rev-vdW-DF2 gives Ca6Mg2N in Fm-3m a density of states within about 0.4 eV of the Fermi level of 0.836 states/eV per atom.

r2SCAN gives Mg substituting for Mn in Mn4Ir7Ge6 in Im-3m (1 in 8) (remark: not the ground state) a density of states within about 0.4 eV of the Fermi level of 0.423 states/eV per atom, a spin polarisation near the Fermi level of 27.46 %, a net spin moment of the cell of 32.37 μB and a largest spin moment on one atom of 4.255 μB.

r²SCAN+SOC gives C$_{4}$HfMoTa$_{2}$ in #119 a density of states within about 0.4 eV of the Fermi level of 0.371 states/eV per atom.

HSE06 gives AgAu$_{4}$Pt in #36 a density of states within about 0.4 eV of the Fermi level of 0.278 states/eV per atom.

AM05 gives Al$_{2}$CuY in #12 a density of states within about 0.4 eV of the Fermi level of 0.530 states/eV per atom.

SCAN+rVV10 predicts that Zn substituting for Al (4-fold site) in CaPtAl4 in P21/m (1 in 16) has a density of states within about 0.4 eV of the Fermi level of 0.315 states/eV per atom.

rMS-RPBEl gives Zr5CSb3 in P63/mcm a density of states within about 0.4 eV of the Fermi level of 0.536 states/eV per atom.

optB86b-vdW predicts that neutral antisite Cu on the Ru sublattice in Al$_{4}$CuRu in #123 (24-atom host supercell) has a density of states within about 0.4 eV of the Fermi level of 0.429 states/eV per atom.

r2SCAN gives MgRh₂NiN in P4/mmm, no. 123 a density of states within about 0.4 eV of the Fermi level of 0.683 states/eV per atom.

r2SCAN predicts that Ta substituting for Pd in Pd in Fm-3m (3.7% Ta) has a density of states within about 0.4 eV of the Fermi level of 1.366 states/eV per atom.

PBEsol gives Ba$_{2}$Ge$_{2}$RhRu in #115 a density of states within about 0.4 eV of the Fermi level of 0.584 states/eV per atom.

MS-PBEl predicts that a neutral S vacancy defect (site 2 of 3) in InS$_{6}$Ti$_{3}$ in #164 (30-atom host supercell) has a density of states within about 0.4 eV of the Fermi level of 0.510 states/eV per atom.

BEEF-vdW gives AgCa$_{2}$Ge$_{3}$Zn$_{4}$ in #115 a density of states within about 0.4 eV of the Fermi level of 0.261 states/eV per atom.

PBEsol gives Au$_{5}$Cu$_{3}$ in #38 a density of states within about 0.4 eV of the Fermi level of 0.297 states/eV per atom and an energy of mixing from Cu and Au in the P63/mmc structure of -27.44 meV/atom.

PBEsol gives neutral antisite Ag on the Mn sublattice in AgMnPt$_{2}$ in #123 (32-atom host supercell) a density of states within about 0.4 eV of the Fermi level of 0.648 states/eV per atom, a spin polarisation near the Fermi level of 1.62 %, a net spin moment of the cell of 4.124 μB and a largest spin moment on one atom of 3.496 μB.

HSE06 predicts that Co substituting for Cu in Y2CuTe in P21/m (1 in 8) has a density of states within about 0.4 eV of the Fermi level of 0.490 states/eV per atom.

HSE06 predicts that Br substituting for Te in Zr6VTe2 in P-62m (25% Br) has a density of states within about 0.4 eV of the Fermi level of 0.659 states/eV per atom.

PBEsol gives Al$_{3}$RhTi$_{4}$ in #1 a density of states within about 0.4 eV of the Fermi level of 0.900 states/eV per atom.

LDA+U gives Ba$_{4}$Cu$_{3}$O$_{6}$Se in #229 a density of states within about 0.4 eV of the Fermi level of 0.165 states/eV per atom.

OFR2 gives Ge$_{2}$RuV$_{5}$ in #115 a density of states within about 0.4 eV of the Fermi level of 0.606 states/eV per atom.

HSE06 gives IrLa$_{2}$Ni$_{3}$Sn$_{4}$ in #21 a density of states within about 0.4 eV of the Fermi level of 0.493 states/eV per atom.

r2SCAN predicts that Ag substituting for Fe (site 1 of 4) in Co$_{7}$Fe$_{4}$Pt$_{3}$ in #99 (with 25% silver) has a density of states within about 0.4 eV of the Fermi level of 0.583 states/eV per atom, a spin polarisation near the Fermi level of -55.02 %, a net spin moment of the cell of 23.22 μB and a largest spin moment on one atom of 3.035 μB.

r²SCAN+rVV10 gives a neutral Co vacancy (site 1 of 4) in TiTa2NbCo8 in Pmm2 (24-atom cell) (remark: doubtful) a density of states within about 0.4 eV of the Fermi level of 1.163 states/eV per atom, a spin polarisation near the Fermi level of -5.35 %, a net spin moment of the cell of 22.11 μB and a largest spin moment on one atom of 1.610 μB.

r2SCAN gives Hg substituting for In (site 6 of 7) in In7AlPSb7 in Pm (14.3% Hg) a density of states within about 0.4 eV of the Fermi level of 0.357 states/eV per atom.

N12 predicts that a neutral Al vacancy defect in AlAu in #129 (32-atom host supercell) has a density of states within about 0.4 eV of the Fermi level of 0.247 states/eV per atom.

BEEF-vdW predicts that a neutral Pt vacancy defect (site 3 of 4) in Cu$_{2}$MoPt$_{9}$ in #123 (48-atom host supercell) has a density of states within about 0.4 eV of the Fermi level of 0.975 states/eV per atom.

r2SCAN gives Co$_{6}$HfSi$_{6}$TiZr in #42 a density of states within about 0.4 eV of the Fermi level of 0.503 states/eV per atom and an energy of mixing from Co6HfZr2Si6 and Co6HfTi2Si6 in the Fmmm structure of 2.079 meV/atom.

SOGGA predicts that B1 scandium monosulfide has a density of states within about 0.4 eV of the Fermi level of 0.520 states/eV per atom.

vdW-DF3-opt1 gives Cl$_{2}$Cu$_{4}$La$_{5}$O$_{4}$P$_{4}$ in #139 a density of states within about 0.4 eV of the Fermi level of 0.172 states/eV per atom.

SOGGA11 gives CuGe$_{2}$Ni$_{5}$ in #55 a density of states within about 0.4 eV of the Fermi level of 0.528 states/eV per atom.

optB88-vdW predicts that Nb substituting for Fe in CuAl2-type iron distannide (sublattice concentration 1/8) (remark: not the ground state) has a density of states within about 0.4 eV of the Fermi level of 0.677 states/eV per atom, a spin polarisation near the Fermi level of -21.90 %, a net spin moment of the cell of 11 μB and a largest spin moment on one atom of 1.892 μB.

PBEsol predicts that neutral antisite In on the Pd sublattice (site 2 of 5) in InPd$_{14}$Sb in #123 (32-atom host supercell) has a density of states within about 0.4 eV of the Fermi level of 0.933 states/eV per atom.